DFT results

With GGA-PBEsol, we obtain for MgCu5 (R32) a N(E) within ~0.4 eV of E_F of 0.308 states/eV per atom.
Calculations on Ru substituting for Rh in MgRh2Pt (P4/mmm) (1 in 16) with r²SCAN yield a N(E) within ~0.4 eV of E_F of 0.796 states/eV per atom.
With HSE, we obtain for a cadmium dopant on an indium site (next to 8 In and 4 Y) in In6 Sc1 Y1 (P4/mmm) (1 out of 24) a N(E) within ~0.4 eV of E_F of 0.372 states/eV per atom.
Calculations on a silicon dopant on a gallium site in Ga1 Hf3 N2 (P63/mmc) (with 12.5% silicon) with r²SCAN yield a N(E) within ~0.4 eV of E_F of 0.309 states/eV per atom.
With GGA-PBEsol, we obtain for Mn1 Ni5 P1 (P4/mmm) a N(E) within ~0.4 eV of E_F of 0.613 states/eV per atom, a spin polarization near the Fermi level of 38.12 % and a largest single-site spin moment (m_max) of 3.325 μB.
Calculations on Ge1 Mg3 Si1 (Pmc21) with HSE yield a N(E) within ~0.4 eV of E_F of 0.219 states/eV per atom.
With AM05, we obtain for a ruthenium dopant on a titanium site in NiAs-type TiSe (1 out of 18) a N(E) within ~0.4 eV of E_F of 0.788 states/eV per atom.
With EV93, we obtain for neutral antisite rhodium on the zinc sublattice in Ga2 Mg1 Rh4 Zn1 (P4/mmm) (cell size N_atoms = 32) a N(E) within ~0.4 eV of E_F of 0.438 states/eV per atom.
Calculations on a gold dopant on a copper site (site 3 of 4) in Co3 Cu4 (R3m) (with 25% gold) with WC yield a N(E) within ~0.4 eV of E_F of 0.763 states/eV per atom, a spin polarization near the Fermi level of -57.17 %, a net spin magnetization integrated over the cell of 4.83 μB and a largest single-site spin moment (m_max) of 1.621 μB.
Calculations on a vanadium dopant on a tungsten site (site 3 of 4) in C1 Cr3 N6 W4 (P3m1) (with 8.33% vanadium) with HSE yield a N(E) within ~0.4 eV of E_F of 0.262 states/eV per atom, a spin polarization near the Fermi level of 11.83 % and a largest single-site spin moment (m_max) of 2.810 μB.
With r²SCAN, we obtain for a chlorine dopant on a boron site in B1 Pt2 (P63/mmc) (1 out of 8) a N(E) within ~0.4 eV of E_F of 0.390 states/eV per atom.
With HSE, we obtain for a tin dopant on an indium site in In2 Mg3 Pd4 (P-3m1) (1 out of 8) a N(E) within ~0.4 eV of E_F of 0.307 states/eV per atom.
With HSE, we obtain for a germanium dopant on an aluminum site (site 4 of 4) in Al9 Nb2 Ti1 (Fmmm) (1 out of 27) a N(E) within ~0.4 eV of E_F of 0.205 states/eV per atom.
Calculations on Cu1 Pt3 Y2 (P63/mmc) with r²SCAN+SOC yield a N(E) within ~0.4 eV of E_F of 0.417 states/eV per atom.
Calculations on a gallium dopant on a germanium site (site 12 of 13) in Ge13 Sn1 (P1) (1 out of 26) with r²SCAN yield a N(E) within ~0.4 eV of E_F of 0.135 states/eV per atom.
With r²SCAN+SOC, we obtain for an indium dopant on a zinc site in Ag3 La4 Zn1 (P4/mmm) (1 out of 4) a N(E) within ~0.4 eV of E_F of 0.954 states/eV per atom.
Calculations on a silicon dopant on an arsenic site (8-fold site) in As3 In1 Ir4 La2 (P-4m2) (1 out of 12) with HSE yield a N(E) within ~0.4 eV of E_F of 0.372 states/eV per atom.
With BEEF-vdW, we obtain for a fluorine dopant on a carbon site (site 3 of 5) in C5 Hf1 Mo1 Zr3 (R3m) (1 out of 15) a N(E) within ~0.4 eV of E_F of 0.281 states/eV per atom.
Calculations on a hafnium dopant on an yttrium site (15-fold site) in As3 Y5 (P63/mcm) (1 out of 20) with BLYP yield a N(E) within ~0.4 eV of E_F of 0.703 states/eV per atom.
With HSE, we obtain for neutral argon at an interstitial site in B1 Mg2 Pt6 (P4/mmm) (cell size N_atoms = 36) a N(E) within ~0.4 eV of E_F of 0.366 states/eV per atom.
Calculations on Hf1 Ti1 Zn2 (Fm-3m) with vdW-DF-cx yield a N(E) within ~0.4 eV of E_F of 0.628 states/eV per atom.
With r²SCAN+rVV10, we obtain for a gallium dopant on a platinum site in Ag3 Pt1 (P-6m2) (1 out of 9) a N(E) within ~0.4 eV of E_F of 0.324 states/eV per atom.
With GGA-PBEsol, we obtain for Ba3Cu2Si4 (C2/m) a N(E) within ~0.4 eV of E_F of 0.577 states/eV per atom.
With GGA-PBEsol, we obtain for a zinc dopant on a gold site (next to 2 Ni and 6 Sn) in Au3 Cu1 Ni2 Sn6 (P-31m) (1 out of 9) a N(E) within ~0.4 eV of E_F of 0.399 states/eV per atom.
Calculations on a neutral missing chromium atom in Cr1 N5 Ti2 Zr2 (I4/mmm) (cell size N_atoms = 50) with HSE yield a N(E) within ~0.4 eV of E_F of 0.245 states/eV per atom, a spin polarization near the Fermi level of -6.83 %, a net spin magnetization integrated over the cell of 11.15 μB and a largest single-site spin moment (m_max) of 2.523 μB.
Calculations on an indium dopant on a molybdenum site in Mo1 N1 Ta1 (P4/nmm) (1 out of 8) with LAK yield a N(E) within ~0.4 eV of E_F of 0.298 states/eV per atom.
With HSE, we obtain for Ba1 Zn5 (Cmcm) a N(E) within ~0.4 eV of E_F of 0.342 states/eV per atom.
Calculations on W substituting for Sn in Ta3Sn (Pm-3n) (1 in 8) with HISS yield a N(E) within ~0.4 eV of E_F of 0.666 states/eV per atom.
Calculations on a magnesium dopant on a scandium site in NiAs-type ScTe (P63/mmc) (with 25% magnesium) with r²SCAN yield a N(E) within ~0.4 eV of E_F of 0.636 states/eV per atom.
With HSE, we obtain for a lead dopant on an aluminum site (site 2 of 2) in Al3 Mg1 Zr12 (P4/mmm) (1 out of 6) a N(E) within ~0.4 eV of E_F of 0.711 states/eV per atom.
Calculations on Pd1 Pt2 Se6 (P-31m) with MN15-L yield a N(E) within ~0.4 eV of E_F of 0.253 states/eV per atom.
Calculations on Hf1 Ir4 Ti1 Zn2 (P4/mmm) with vdW-DF2 (remark: doubtful: the average over energy may be far from the value at the Fermi level itself, and can even change the other way) yield a N(E) within ~0.4 eV of E_F of 0.222 states/eV per atom.